Calculated properties

Task: estimate the DFT-PBEsol result for VFeSb (F-43m).
Answer: longitudinal speed of sound in a polycrystal 5.712 km/s, transverse speed of sound in a polycrystal 2.816 km/s and elastic Debye temperature 376.7 K

Task: estimate the DFT-r2SCAN result for NaMgP (Cmc21, No. 36).
Answer: theoretical band gap 1.3 eV

Task: estimate the HSE03 result for a (100)-oriented surface of PbSn4Se5 (I4/mmm, No. 139) (film 8.5 angstroms in thickness).
Answer: ionization energy 4.7 eV

Task: estimate the DFT-PBEsol result for the (010) surface of CdCoF4 (Cmmm) (3.5 Å film).
Answer: net magnetic moment 0.5 μB/atom